{"compound": "CoRh2Zn", "space_group": "Fm-3m", "system": "double counting: fixed, kelvin: 1200", "method": "PBEsol+DMFT at 1200 K with a fixed double counting, paramagnetic", "paramagnet's gap by DMFT [eV]": 0.0, "paramagnet's largest lasting local moment along one axis by DMFT [μB]": 1.9, "largest instantaneous local moment along one axis by DMFT [μB]": 2.12}
{"compound": "LiFeCoGe", "space_group": "F4̄3m, no. 216", "system": "double counting: fixed, kelvin: 600", "method": "PBEsol+DMFT at 600 K with a fixed double counting, paramagnetic", "paramagnet's gap by DMFT [eV]": 0.0, "paramagnet's largest lasting local moment along one axis by DMFT [μB]": 2.4, "largest instantaneous local moment along one axis by DMFT [μB]": 2.61}
{"compound": "KMnO₂", "space_group": "C2/m, no. 12", "system": "double counting: following, kelvin: 600", "method": "PBEsol+DMFT at 600 K, paramagnetic", "paramagnet's gap by DMFT [eV]": 2.6, "paramagnet's largest lasting local moment along one axis by DMFT [μB]": 3.9, "largest instantaneous local moment along one axis by DMFT [μB]": 4.00}
{"compound": "CoSeS", "space_group": "P2₁3, no. 198", "system": "double counting: fixed, kelvin: 600", "method": "PBEsol+DMFT at 600 K with a fixed double counting, paramagnetic", "paramagnet's gap by DMFT [eV]": 0.0, "mass enhancement by DMFT": 2.7, "electronic heat capacity coefficient γ by DMFT, per formula unit [mJ/(mol K²)]": 19.5, "paramagnet's largest lasting local moment along one axis by DMFT [μB]": 0.8, "largest instantaneous local moment along one axis by DMFT [μB]": 1.52}